{"formula": "gas-phase reaction RuH₂(PF₃)₄⁻ → RuH(PF₃)₄ + H⁻", "xc": "ωB97M-V//ωB97X-D3(BJ)", "remark": "not checked against measurements", "dissociation energy at 0 K [eV]": 3.15}
{"formula": "the gas-phase dissociation CH2=CF⁺ → CH2C⁺ + F", "case": "parent molecule: 1-fluorovinyl radical", "xc": "ωB97M-V//ωB97X-D3(BJ)", "remark": "not checked against measurements", "dissociation energy at 0 K [eV]": 6.38}
{"formula": "bond cleavage in isolated W(C₂H₄)(CO)₄⁻ giving W(C₂H₄)(CO)₃⁻ + CO", "xc": "ωB97M-V//ωB97X-D3(BJ)", "remark": "not checked against measurements", "dissociation energy at 0 K [eV]": 1.60}
{"formula": "gas-phase dissociation SnMeBr3⁻ → SnMeBr2⁻ + Br", "xc": "ωB97M-V//ωB97X-D3(BJ)", "remark": "not checked against measurements", "dissociation energy at 0 K [eV]": 1.90}
{"formula": "the gas-phase dissociation AlF(NH2)⁻ → Al(NH2) + F⁻", "xc": "ωB97M-V//ωB97X-D3(BJ)", "remark": "not checked against measurements", "dissociation energy at 0 K [eV]": 2.93}
{"formula": "the gas-phase dissociation SiMeI⁻ → SiMe + I⁻", "xc": "ωB97M-V//ωB97X-D3(BJ)", "remark": "not checked against measurements", "dissociation energy at 0 K [eV]": 1.24}
{"formula": "the gas-phase dissociation SbBr2⁺ → SbBr + Br⁺", "xc": "ωB97M-V//ωB97X-D3(BJ)", "remark": "not checked against measurements", "dissociation energy at 0 K [eV]": 6.15}
{"formula": "the gas-phase dissociation MoCp2(NH2)⁻ → MoCp(NH2) + Cp⁻", "xc": "ωB97M-V//ωB97X-D3(BJ)", "remark": "not checked against measurements", "dissociation energy at 0 K [eV]": 2.27}
{"formula": "the gas-phase dissociation (CH2SiH3)2⁺ → SiH3CHCH2SiH3⁺ + H", "case": "parent molecule: 1,4-disilabutane", "xc": "ωB97M-V//ωB97X-D3(BJ)", "remark": "not checked against measurements", "dissociation energy at 0 K [eV]": 1.82}
{"formula": "the gas-phase dissociation GeH3(OMe)⁺ → GeH2(OMe)⁺ + H", "xc": "ωB97M-V//ωB97X-D3(BJ)", "remark": "not checked against measurements", "dissociation energy at 0 K [eV]": 1.21}
{"formula": "gas-phase reaction SiO₂⁻ → SiO + O⁻", "xc": "ωB97M-V//ωB97X-D3(BJ)", "remark": "not checked against measurements", "dissociation energy at 0 K [eV]": 4.78}
{"formula": "gas-phase dissociation Ru(allyl)I(CO)2⁺ → RuI(CO)2 + allyl⁺", "xc": "ωB97M-V//ωB97X-D3(BJ)", "remark": "not checked against measurements", "dissociation energy at 0 K [eV]": 2.62}
{"formula": "gas-phase dissociation SiMe3(nPr)⁺ → SiMe2(nPr) + CH3⁺", "xc": "ωB97M-V//ωB97X-D3(BJ)", "remark": "not checked against measurements", "dissociation energy at 0 K [eV]": 5.00}
{"formula": "unimolecular decomposition HNSi⁻ → H + SiN⁻ in vacuum", "case": "parent molecule: iminosilylene", "xc": "ωB97M-V//ωB97X-D3(BJ)", "remark": "not checked against measurements; more diffuse functions might bind the anion more; the ion is at best metastable", "dissociation energy at 0 K [eV]": 2.35}
{"formula": "the gas-phase dissociation LaCl2(NEtMe)⁻ → LaCl(NEtMe) + Cl⁻", "xc": "ωB97M-V//ωB97X-D3(BJ)", "remark": "not checked against measurements", "dissociation energy at 0 K [eV]": 2.78}
{"formula": "gas-phase dissociation Sb(NMe2)3⁺ → Sb(NMe2)2⁺ + NMe2", "xc": "ωB97M-V//ωB97X-D3(BJ)", "remark": "not checked against measurements", "dissociation energy at 0 K [eV]": 1.28}